Simulation summary

[transition-state theory on RPBE with PBEsol's prefactor] isolated Sn adatom at a close-packed step edge of Nb(110) (remark: the same calculation in r2SCAN+rVV10 missed its lab check on barriers; the slab's magnetism may be an artefact): k_terrace per path for hopping (T = 25 °C) = 7.8e+08 s⁻¹, k_terrace per path for hopping (T = 100 °C) = 3.5e+09 s⁻¹, k_terrace per path for hopping (T = 250 °C) = 2e+10 s⁻¹, k_terrace per path for hopping (T = 400 °C) = 5.1e+10 s⁻¹
[r2SCAN+rVV10] AlN(10-10) carrying 8.6 × 10¹⁴ HCl cm⁻² on a termination of one NH2 per top Al and one H per top N, removal of one surface atom as NH3(g), 0.93 nm² slab cell (remark: not checked against measurements; a rebuilt layer, which a real surface needn't reach; an upper bound): ΔE_removal at the most favorable site found, with any ligands drawn from the surface = 1.38 eV
[r2SCAN meta-GGA] an O vacancy near the interface of HfO2/SiO2 on Si(001), 1.8 Å into the amorphous HfO2 from interface 3, the second interface of SiO2 with HfO2, at a site bonded to 3 Hf (remark: one site in one model; one charge is only metastable; the glass itself may hold the carrier; the same calculation in HSE06 missed its lab check): trap energy E_T − E_V for the +1/0 transition, referenced to the Si valence band = 1.00 eV
[rev-vdW-DF2] 2×1-reconstructed (100) face of silicon with one hydrogen atom chemisorbed on every dimer atom, band of the symmetric N-C stretch of CH2 bonded to C and N (mixed with the C-C stretch of CH3 bonded to C; rock of CH3 bonded to C; the higher in wavenumber of 2 such; one mode per cell) at the reacting site after the step Si-H* + Hf(NEt2)4 → Si-Hf(NEt2)3* + HNEt2, 1.2 nm² per periodic cell (remark: not checked against measurements; the product may have lower forms): infrared intensity I_⊥ (per cell, field perpendicular to the surface plane) = 0.3 km/mol
[LAK on r2SCAN geometries] a-InZnO (In:Zn = 2:1), In atom (neighbours O at 2.06, 2.06, 2.19 and 2.20 Å; nearest metal Zn at 2.73 Å; 1.78 Å from the defect) with the most spin in its sphere at an O vacancy with one H 2.6 Å away (charge 0; as H on metal; the missing O was bonded to 3 In and 1 Zn; the metals nearest to the vacant site are In at 1.8 Å, Zn at 1.9 Å, In at 2.2 Å, In at 2.7 Å and In at 3.4 Å) (remark: a learned potential made the glass; the structure isn't a minimum in HSE06; it may ionize in a larger cell; this form is never the stable one in HSE06): integrated s spin density within the atom's PAW sphere = 0.063 electrons, p-orbital spin population in the atom's PAW sphere = 0.094 electrons, atomic d spin population ρ_d within the PAW radius = 0.011 electrons
[r2SCAN meta-GGA] zinc-blende gallium arsenide [F-43m], nearest-neighbor H_i–As_Ga pair, charge +1, C3v symmetry, local vibrational mode: the highest of 2, mainly a stretch of As-H: fraction of the mode's kinetic energy localized on the defect's H atom = 0.99, angle of the mode eigenvector to a ⟨111⟩ axis at the defect's hydrogen atom = 0 °
[r2SCAN meta-GGA] Pt [Fm-3m], Br migration by the interstitial mechanism, at the highest saddle for diffusion in three dimensions, Br next to 8 Pt, host Pt displaced off the lattice sites (remark: run without spin, though r2SCAN would give the crystal moments): QTAIM atomic charge q(Br) = 0.12 e, Bader atomic volume of bromine = 13.3 Å3
[r2SCAN ΔSCF] a-InGaO (In:Ga = 1:2), O atom (of those within 4 Å) whose 1s level changes most at an O vacancy holding one H (charge +1) (remark: not checked against measurements; a learned potential made the glass; some sites aren't minima in HSE06; some sites include a lasting rearrangement of the glass): 1σ spread of the O 1s core-level binding-energy shift over 24 sites = 0.48 eV
[r2SCAN meta-GGA] a-InGaZnO (In:Ga:Zn = 2:1:1), In atom (bonded to 6 O; 2.50 Å from the defect) at interstitial H (charge +1; as a hydroxyl; nearest metals In at 2.5 Å, In at 2.5 Å, Ga at 2.5 Å, Ga at 2.5 Å and In at 2.9 Å) (remark: not checked against measurements; a learned potential made the glass; without the cell's charged background, about 0.2 eV higher per unit of positive charge; with the core hole its sign may differ): initial-state In 1s binding energy relative to the average for indium in the defect-free film = 0.04 eV, In 1s binding energy shift in the initial-state approximation, relative to the same atom without the defect = 0.16 eV
[rev-vdW-DF2] surface reaction N2O* → NO* + N* over Mo(110) in the presence of 2.3 adsorbed acac groups per nm², 1.75 nm² cell, acac: acetylacetonate (remark: the layer has a lower arrangement that the search missed; the barrier may be too high, as the path starts above the reactants' lowest state; the layer rearranges into a higher form than its reference, and a lower one may exist): N–N distance at the transition state (breaking bond) = 1.80 Å, abs(ν_imag) at the TS, rigid slab = 371 1/cm, total net Bader charge of the adsorbed species in the TS geometry = -1.80 e, ZPE correction to the forward barrier = -0.03 eV
[DD-r2SCAN] rock-salt magnesium oxide, nearest-neighbor Sc_Mg–Sc_Mg pair, global-minimum configuration found for each charge state (remark: the supercell may bias an open shell's anisotropy; not checked against measurements): lowest eigenvalue of the elastic dipole tensor in charge state 0 (positive for lattice expansion) = 8.0 eV, intermediate eigenvalue of the elastic dipole tensor in charge state 0 (positive for lattice expansion) = 13.1 eV, highest principal component of the elastic dipole tensor, P_max (charge state 0, positive for expansion of the host) = 16.8 eV
[PBEsol on HSE06 geometries] Si(001)/SiO2/Hf0.5Zr0.5O2 stack, Si dangling bond (backed by three Si) (charge 0; spin moment 1 μB; 0.6 Å into the Si from the Si/SiO2 interface at the channel's upper face; nearest its centre are Si at 0.0 Å, Si at 2.3 Å and Si at 2.4 Å) in a stack (remark: atoms' shifts narrowly missed their lab check; one small model of the interface): Si 2p ΔBE due to the defect (initial state, single atom, r = 0.0 Å from the defect centre) = 0.19 eV, Si 2p ΔBE due to the defect (initial state, single atom, r = 2.3 Å from the defect centre) = 0.04 eV, defect-induced Si 2p XPS binding energy shift in the initial-state approximation, averaged over 2 atoms located 2.4 Å from the center of the defect = 0.04 eV, Si 2p ΔBE due to the defect (initial state, single atom, r = 3.4 Å from the defect centre) = 0.05 eV, O 1s ΔBE due to the defect (initial state, single atom, r = 3.5 Å from the defect centre) = 0.00 eV, Si 2p ΔBE due to the defect (initial state, single atom, r = 3.5 Å from the defect centre) = 0.03 eV
[HSE06 hybrid DFT] C [Fd-3m], Be on C's site next to interstitial H, net spin 1 μB at charge 0 and 0 μB at charge -1: (0/1-) thermodynamic transition level above the valence band edge = 0.78 eV, (0/1-) thermodynamic transition level below the conduction band edge = 4.51 eV
[PBEsol (partly with r2SCAN force constants) + T-matrix and Boltzmann transport] zinc-blende InP [F-43m], interstitial Pt, neutral, 1e20 defects/cm³ (remark: the same calculation in r2SCAN missed its lab check; from a small supercell, whose images affect the defect strongly; rough, as an atom is too loosely held to be harmonic): κ_lat at 300 K with defect-induced IFC changes alone (defect mass set to zero) = 13.9 W/m·K
[HSE06 hybrid DFT] interstitial H near the interface of HfO2 on GaN(0001), 4.6 Å into the amorphous HfO2 from interface 2, the N face, (000-1), of GaN against HfO2, bonded to 1 O at charge +1, bonded to 3 Hf at charge -1 (remark: one site in one model; the H stays a proton, with its electrons on the stack's own atoms; this method missed its lab check): Fermi contact coupling of 177Hf at the atom carrying the most spin, charge state 0 = 99.5 MHz
[PBEsol ΔSCF on r2SCAN geometries] α-quartz SiO2 [P3221], B on Si's site next to Mg on Si's site, charge -1, atom: Mg with 4 O at 1.83 to 2.03 Å, part of the defect (remark: such values missed their lab check, which had only other elements; the frozen core may make Mg's shifts 10 to 20% too large): Mg 2p XPS chemical shift vs. Mg on the Si site (q = -2) = 2.65 eV
[HSE06 on r2SCAN geometries] amorphous In-Zn oxide (In:Zn = 1:2), Zn atom (bonded to 4 O; 3.92 Å from the defect) at an O vacancy with two H 4.1 and 4.2 Å away (charge 0; as two H on metals; the missing O was bonded to 4 In; the metals nearest to the vacant site are In at 2.3 Å, In at 2.6 Å, In at 2.6 Å, In at 2.8 Å and Zn at 3.0 Å) (remark: such values missed their lab check; a learned potential made the glass; the sign means little, as η is near 1): ⁶⁷Zn quadrupole coupling constant (C_Q) = 15.9 MHz
[HSE06-D3(BJ)//r2SCAN+rVV10 with a ωB97M-V cluster correction] β-Si3N4(0001) with 6.0 NH2 and 6.0 NH per nm², reaction N-H* + Si(NCO)4 → N-Si(NCO)3* + HNCO (first ligand exchange), 1.50 nm² cell (remark: r2SCAN+rVV10 missed its lab check on barriers): ΔE‡ relative to the adsorbed reactants = 0.21 eV, saddle-point energy relative to the reactant asymptote = -0.51 eV, E_a,rev, largest minimum-to-saddle rise = 0.63 eV, effective activation barrier E_eff (maximum height of any state above any preceding state, desorption included) = 0.51 eV
[r2SCAN+rVV10] (Mg, Hf) co-doped layered hexagonal Al0.75Sc0.25N with 8.33% Mg and 8.33% Hf on the cation sites, layers held flat, cell and ions relaxed to zero stress, single Al28Sc12Hf4Mg4N48 SQS cell: effective coordination number around Al = 4.4, mean bond length at Al sites = 1.974 Å, effective coordination number around Hf = 4.8, mean bond length at Hf sites = 2.083 Å, effective coordination number around Sc = 4.9, mean bond length at Sc sites = 2.116 Å
[HSE06 on r2SCAN geometries] a-InZnO (In:Zn = 1:1), Zn atom (bonded to 5 O at 2.00 to 2.32 Å), quenched sample no. 6, free of defects (remark: such values missed their lab check; a learned potential made the glass): ⁶⁷Zn quadrupole coupling constant (C_Q) = -18.1 MHz
[ωB97X-D3(BJ)] gaseous W(CO)5(py), name: pentacarbonyl(pyridine)tungsten: shortest W–C bond length (central atom to ligand) = 1.989 Å, max. central atom-ligand distance d(W-C) = 2.056 Å, W–N separation = 2.296 Å, smallest angle subtended at tungsten by two bonded carbon atoms = 89 °, maximum bond angle θ(C-W-C) = 178 °, C-W-N bond angle (min.) = 91 °
[RPBE] AlAs (aluminum arsenide) [F-43m], uniaxial strain ⊥ (111), zero transverse strain: true tensile stress at 18% strain = 11.6 GPa, true tensile stress at 21% strain = 10.3 GPa
[r2SCAN meta-GGA] Cu-segregated Rh(111)/TiN(001) coincidence interface, substitution at the most compressed Rh site, coverage one solute per 1.00 nm², 16 and 11 surface cells matched, relative rotation 4.3°, TiN strained 2.4% and -0.8% (remark: not checked against measurements; an idealized interface, with no sites tried inside the TiN): E_seg vs. substitutional solute in bulk Rh (E_seg < 0: segregation favored) = -0.22 eV
[DFT (PBEsol)] Ir (iridium) [Fm-3m], random substitution of iridium by fluorine, 2.9 defects per 100 lattice sites (remark: many defects may have changed form on relaxing; not fully relaxed): root-mean-square displacement of atoms from their ideal lattice positions = 0.10 Å, ε₁,max over all cells, relative to the perfect crystal at equal volume, ±2 points = 0.1 %
[PBEsol on HSE06+D3(BJ) geometries] monolayer MoS2 capped with amorphous SiO2, O vacancy (charge +2; 1.8 Å into the amorphous SiO2 from the interface; nearest its centre are O at 1.9 Å, O at 2.4 Å and Si at 2.6 Å) in a stack (remark: atoms' shifts narrowly missed their lab check; one small model of the interface; includes a wider rearrangement of the stack): O 1s ΔBE due to the defect (initial state, single atom, r = 1.9 Å from the defect centre) = 1.84 eV, O 1s ΔBE due to the defect (initial state, single atom, r = 2.4 Å from the defect centre) = 1.74 eV, Si 2p ΔBE due to the defect (initial state, single atom, r = 2.6 Å from the defect centre) = 1.85 eV, Si 2p ΔBE due to the defect (initial state, single atom, r = 2.7 Å from the defect centre) = 2.19 eV, O 1s ΔBE due to the defect (initial state, single atom, r = 2.7 Å from the defect centre) = 1.30 eV, Si 2p ΔBE due to the defect (initial state, single atom, r = 2.8 Å from the defect centre) = 2.00 eV
[DFT (PBEsol)] Ir_2 on clean monoclinic WO3(001), without surface reaction (remark: the same calculation in r2SCAN+rVV10 missed its lab check; an atom lies within the surface): E(heaped or upright) − E(flat-lying) = 0.65 eV
[r2SCAN+rVV10//rev-vdW-DF2] the reaction SiBrI* → SiBr* + I* on Si-terminated ZrSi2(021) (axes c < a < b) (remark: not checked against measurements): ΔE_rxn (species adsorbed separately) = -1.12 eV
[HSE06 hybrid DFT] amorphous Al2O3 on β-Ga2O3(-201), Al atom (bonded to 4 O at 1.80 to 1.87 Å; 1.9 Å from the defect's centre; 2.6 Å into the amorphous Al2O3 from the interface) at an O vacancy (charge 0; 1.0 Å into the amorphous Al2O3 from the interface) in a stack (remark: one small model of the interface; the glass has partly ordered): Al IAO charge (ground state) = 1.15 e
[HSE06 on r2SCAN geometries] amorphous In-Ga oxide (In:Ga = 2:1), In atom (bonded to 5 O and 1 H; to 6 O without the defect; 2.16 Å from the defect) at an O vacancy holding one H (charge +1; as H on metal; the missing O was bonded to 2 In and 2 Ga; nearest metals Ga at 2.0 Å, In at 2.0 Å, In at 2.2 Å, Ga at 2.5 Å and Ga at 3.7 Å) (remark: such values missed their lab check, which had only other elements; a learned potential made the glass): nuclear quadrupole interaction constant C_Q(¹¹⁵In) = -197 MHz
[r2SCAN meta-GGA] a-GaZnO (Ga:Zn = 1:1), Ga atom (bonded to 4 O; to 5 O without the defect; 3.83 Å from the defect) at interstitial H (charge -1; as a hydroxyl; nearest metals Ga at 2.4 Å, Zn at 2.5 Å, Zn at 2.5 Å, Ga at 2.8 Å and Ga at 3.0 Å) (remark: such values missed their lab check; a learned potential made the glass; metals trap two of the electrons; the sign means little, as η is near 1): nuclear quadrupole coupling constant C_Q of ⁷¹Ga = 16.3 MHz, η_Q = 0.91
[r2SCAN+rVV10] GeSe with an amorphous structure, reaction Ge-Se + CH3OH → Ge-OCH3 + H-Se of one molecule with one Ge-Se bond, at one 2.58 Å bond picked as typical, with the attacked Ge bonded to 2 Se and 1 Ge, and the leaving Se to 3 Ge at angles of 92° and 93° to the bond, with the molecule beside it, before it reacts (remark: a learned potential made the glass): r(Ge_attacked–Se_leaving) = 2.57 Å, internuclear distance r between the attacked germanium and the oxygen of the attacking molecule = 3.41 Å, O–H distance (O from the molecule, H the transferred atom) = 0.98 Å, internuclear distance r from the migrating H to the leaving-group Se = 5.26 Å
[r2SCAN meta-GGA] glassy Ga2O3, Ga atom (bonded to 6 O at 1.94 to 2.10 Å), quenched sample no. 6, free of defects (remark: such values missed their lab check; a learned potential made the glass): nuclear quadrupole coupling constant C_Q of ⁷¹Ga = -8.1 MHz, η_Q = 0.78